Pb2ScNbO6 (Amm2) | PBEsol | volume 13.7 Å³/atom
Hf3ZrO8 (P2/m), at 3 GPa | PBE | hole mass (harmonic mean over directions) 1.994 m_e
orthorhombic Hf3V2N5 (hafnium vanadium nitride) (Immm), lattice fixed to that of Hf3Zr2N5 | PBEsol (remark: doubtful) | net magnetic moment 0.28 μB/atom
trigonal InGa3Se4 (indium gallium selenide) (P3m1) | PET-OMat-S (machine-learned potential) (remark: doubtful: it includes the strain energy of another functional's geometry) | formation energy -0.54 eV/atom